Simulation summary

## SrAgP (space group P63/mmc), (10-12) surface, ending in AgP over 2 Sr
DFT-r2SCAN results
offset of the empty surface band minimum below the bulk CBM: 0.34 eV
average surface stress (f<sub>xx</sub> + f<sub>yy</sub>)/2 (positive in tension): 0.0 N/m

## Al<sub>2</sub>SiTe (space group I-42d), (110) surface, Al-terminated, with SiTe beneath
r2SCAN+rVV10 results
offset of the empty surface band minimum below the bulk CBM: 0.38 eV
average surface stress (f<sub>xx</sub> + f<sub>yy</sub>)/2 (positive in tension): 0.7 N/m

## Sr<sub>3</sub>Ta<sub>2</sub>O<sub>8</sub> (space group C2/c), (11-1) surface, terminated by Sr (out of SrO), with O (out of SrO) and O beneath
DFT-r2SCAN results
offset of the empty surface band minimum below the bulk CBM: 0.35 eV
average surface stress (f<sub>xx</sub> + f<sub>yy</sub>)/2 (positive in tension): 1.1 N/m

## K2MnS2 (space group Ibam), (010) surface, ending in K over S
r2SCAN+rVV10 results
offset of the empty surface band minimum below the bulk CBM: 0.28 eV
average surface stress (f<sub>xx</sub> + f<sub>yy</sub>)/2 (positive in tension): 0.4 N/m

## TcSbO<sub>2</sub>F<sub>8</sub> (space group P2<sub>1</sub>/c), (010) surface, terminated by O (out of SbOF<sub>2</sub>), with F, Tc, a half layer of O<sub>2</sub>F<sub>2</sub>, 2 F, 2 F, SbF<sub>2</sub> (out of SbOF<sub>2</sub>) and SbOF<sub>2</sub> beneath
r2SCAN+rVV10 results
offset of the empty surface band minimum below the bulk CBM: 0.65 eV
average surface stress (f<sub>xx</sub> + f<sub>yy</sub>)/2 (positive in tension): 0.0 N/m

## Te2SO7 (space group Pmn21), (110) surface, ending in 2 O over O
r2SCAN+rVV10 results
offset of the empty surface band minimum below the bulk CBM: 0.25 eV
average surface stress (f<sub>xx</sub> + f<sub>yy</sub>)/2 (positive in tension): 0.2 N/m

## Sn<sub>2</sub>MoO<sub>6</sub> (space group P4<sub>2</sub>/mnm), (101) surface, O-terminated, with Sn, O, O and Mo beneath
r2SCAN+U results
offset of the empty surface band minimum below the bulk CBM: 0.36 eV
average surface stress (f<sub>xx</sub> + f<sub>yy</sub>)/2 (positive in tension): 0.7 N/m

## La<sub>2</sub>MnGaO<sub>6</sub> (space group P2<sub>1</sub>/c), (010) surface, terminated by 2 O, with La beneath
r2SCAN+U results
offset of the empty surface band minimum below the bulk CBM: 0.13 eV
average surface stress (f<sub>xx</sub> + f<sub>yy</sub>)/2 (positive in tension): 2.5 N/m

## beta-CrPO<sub>4</sub>, (001) surface, terminated by a half layer of Cr, with O beneath
r2SCAN+U results
offset of the empty surface band minimum below the bulk CBM: 0.99 eV
average surface stress (f<sub>xx</sub> + f<sub>yy</sub>)/2 (positive in tension): -0.6 N/m

## arsenopyrite-type RuSbS, (100) surface, Sb-terminated, with Ru beneath
DFT-r2SCAN results
offset of the empty surface band minimum below the bulk CBM: 0.93 eV
average surface stress (f<sub>xx</sub> + f<sub>yy</sub>)/2 (positive in tension): 1.0 N/m

## Na<sub>2</sub>Hf(OH)<sub>6</sub> (space group R-3), (01-12) surface, H-terminated, with O and Na beneath
r2SCAN+rVV10 results
offset of the empty surface band minimum below the bulk CBM: 0.50 eV
average surface stress (f<sub>xx</sub> + f<sub>yy</sub>)/2 (positive in tension): 0.3 N/m

## ZnSnSbP (space group Cc), (010) surface, SnSb-terminated, with P beneath
r2SCAN+rVV10 results
offset of the empty surface band minimum below the bulk CBM: 0.23 eV
average surface stress (f<sub>xx</sub> + f<sub>yy</sub>)/2 (positive in tension): 0.6 N/m

## MnV<sub>2</sub>O<sub>4</sub> (space group I4<sub>1</sub>/a), (101) surface, terminated by a half layer of V, with Mn beneath
r2SCAN+U results
offset of the empty surface band minimum below the bulk CBM: 0.34 eV
average surface stress (f<sub>xx</sub> + f<sub>yy</sub>)/2 (positive in tension): 0.1 N/m

## α-NiMoO<sub>4</sub> (space group C2/m), (11-1) surface, terminated by 3 O, with Mo beneath
r2SCAN+U results
offset of the empty surface band minimum below the bulk CBM: 0.41 eV
average surface stress (f<sub>xx</sub> + f<sub>yy</sub>)/2 (positive in tension): -0.6 N/m

## Sr<sub>4</sub>Ga(CN<sub>2</sub>)N<sub>3</sub> (space group P2<sub>1</sub>/c), (001) surface, terminated by 2 Sr, with N beneath
DFT-r2SCAN results
offset of the empty surface band minimum below the bulk CBM: 1.65 eV
average surface stress (f<sub>xx</sub> + f<sub>yy</sub>)/2 (positive in tension): -0.9 N/m

## wolframite-type InVO<sub>4</sub>, (010) surface, terminated by 2 O, with V beneath
DFT-r2SCAN results
offset of the empty surface band minimum below the bulk CBM: 0.14 eV
average surface stress (f<sub>xx</sub> + f<sub>yy</sub>)/2 (positive in tension): 1.7 N/m

## Sr<sub>2</sub>ZnN<sub>2</sub> (space group I4/mmm), (001) surface, Sr-terminated, with N beneath
DFT-r2SCAN results
remark: The ionisation energy lies outside the usual range, so it may be wrong
offset of the empty surface band minimum below the bulk CBM: 0.70 eV
average surface stress (f<sub>xx</sub> + f<sub>yy</sub>)/2 (positive in tension): 2.6 N/m

## TlH<sub>2</sub>PO<sub>4</sub> (space group P2<sub>1</sub>/c), (10-2) surface, terminated by a half layer of Tl<sub>2</sub>H, with O beneath
DFT-r2SCAN results
offset of the empty surface band minimum below the bulk CBM: 0.50 eV
average surface stress (f<sub>xx</sub> + f<sub>yy</sub>)/2 (positive in tension): -0.1 N/m

## PdSeO<sub>3</sub> (space group P2<sub>1</sub>/m), (100) surface, Se-terminated, with 3 O beneath
r2SCAN+rVV10 results
offset of the empty surface band minimum below the bulk CBM: 0.43 eV
average surface stress (f<sub>xx</sub> + f<sub>yy</sub>)/2 (positive in tension): 0.4 N/m

## Na2Mn(NH2)4 (space group P21/c), (10-1) surface, ending in H over H and Mn
DFT-r2SCAN results
offset of the empty surface band minimum below the bulk CBM: 0.25 eV
average surface stress (f<sub>xx</sub> + f<sub>yy</sub>)/2 (positive in tension): 0.2 N/m

## Sr<sub>3</sub>WO<sub>6</sub> (space group C2/m), (110) surface, terminated by a half layer of Sr, with O beneath
DFT-r2SCAN results
offset of the empty surface band minimum below the bulk CBM: 0.37 eV
average surface stress (f<sub>xx</sub> + f<sub>yy</sub>)/2 (positive in tension): 1.0 N/m

## α-Ge, (100) surface, Ge-terminated, with Ge beneath
DFT-r2SCAN results
offset of the empty surface band minimum below the bulk CBM: 0.27 eV
average surface stress (f<sub>xx</sub> + f<sub>yy</sub>)/2 (positive in tension): 0.4 N/m

## LiFe<sub>2</sub>F<sub>6</sub> (space group P4<sub>2</sub>nm), (110) surface, terminated by 3 F, with Li<sub>2</sub>Fe<sub>4</sub>F<sub>6</sub> beneath
r2SCAN+U results
offset of the empty surface band minimum below the bulk CBM: 0.17 eV
average surface stress (f<sub>xx</sub> + f<sub>yy</sub>)/2 (positive in tension): 1.1 N/m

## ordered Ga<sub>0.5</sub>Al<sub>0.5</sub>P (space group P-4m2), (001) surface, terminated by a half layer of Ga, with P beneath
DFT-r2SCAN results
offset of the empty surface band minimum below the bulk CBM: 0.68 eV
average surface stress (f<sub>xx</sub> + f<sub>yy</sub>)/2 (positive in tension): -0.2 N/m

## Li<sub>3</sub>Ba<sub>2</sub>TaN<sub>4</sub> (space group C2/c), (001) surface, Li-terminated, with BaN beneath
DFT-r2SCAN results
offset of the empty surface band minimum below the bulk CBM: 0.85 eV
average surface stress (f<sub>xx</sub> + f<sub>yy</sub>)/2 (positive in tension): 0.2 N/m

## CuSiF<sub>6</sub>·4H<sub>2</sub>O (space group P2<sub>1</sub>/c), (010) surface, H-terminated, with H and O beneath
r2SCAN+rVV10 results
offset of the empty surface band minimum below the bulk CBM: 0.40 eV
average surface stress (f<sub>xx</sub> + f<sub>yy</sub>)/2 (positive in tension): 0.7 N/m

## NiNb2O6 (space group Pbcn), (100) surface, ending in half a plane of Ni over O
r2SCAN+U results
offset of the empty surface band minimum below the bulk CBM: 0.57 eV
average surface stress (f<sub>xx</sub> + f<sub>yy</sub>)/2 (positive in tension): -2.3 N/m

## Ga<sub>2</sub>SiSe (space group I-42d), (110) surface, Ga-terminated, with SiSe beneath
DFT-r2SCAN results
offset of the empty surface band minimum below the bulk CBM: 0.25 eV
average surface stress (f<sub>xx</sub> + f<sub>yy</sub>)/2 (positive in tension): 0.6 N/m

## LaIrO<sub>3</sub> (space group Pnma), (010) surface, terminated by a half layer of Ir, with O beneath
DFT-r2SCAN results
offset of the empty surface band minimum below the bulk CBM: 1.01 eV
average surface stress (f<sub>xx</sub> + f<sub>yy</sub>)/2 (positive in tension): 0.6 N/m

## ZnPt<sub>3</sub>O<sub>6</sub> (space group Cmmm), (021) surface, terminated by 2 O, with O beneath
DFT-r2SCAN results
offset of the empty surface band minimum below the bulk CBM: 0.55 eV
average surface stress (f<sub>xx</sub> + f<sub>yy</sub>)/2 (positive in tension): 2.1 N/m

## ZrTiF6 (space group R-3m), (01-12) surface, ending in F over ZrTiF4
r2SCAN+U results
offset of the empty surface band minimum below the bulk CBM: 0.30 eV
average surface stress (f<sub>xx</sub> + f<sub>yy</sub>)/2 (positive in tension): 0.4 N/m

## Ca3Ga2P4 (space group C2/c), (100) surface, ending in Ga over P
DFT-r2SCAN results
offset of the empty surface band minimum below the bulk CBM: 0.15 eV
average surface stress (f<sub>xx</sub> + f<sub>yy</sub>)/2 (positive in tension): 0.8 N/m